First-principles data

Sn3PbSi2 (Imm2), +2.4% equibiaxial strain in (100)
functional: DFT-r2SCAN
longest Pb–neighbour distance in the first coordination sphere: 2.891 Å
lattice strain perpendicular to the (100) planes: -1.448 %

PbSn2ZnS4 (Cm), +3% equibiaxial strain in (100)
functional: DFT-r2SCAN
longest Pb–neighbour distance in the first coordination sphere: 3.414 Å
lattice strain perpendicular to the (100) planes: -3.127 %

Pb3SnS4 (Amm2), -0.8% equibiaxial strain in (001)
functional: r²SCAN+rVV10
longest Pb–neighbour distance in the first coordination sphere: 2.966 Å
lattice strain perpendicular to the (001) planes: 0.346 %

BaPb2F6 (Immm)
functional: DFT-r2SCAN
longest Pb–neighbour distance in the first coordination sphere: 2.588 Å

SnPbGe3Si3 (Pm), -1% equibiaxial strain in (001)
functional: DFT-r2SCAN
longest Pb–neighbour distance in the first coordination sphere: 2.816 Å
lattice strain perpendicular to the (001) planes: 0.523 %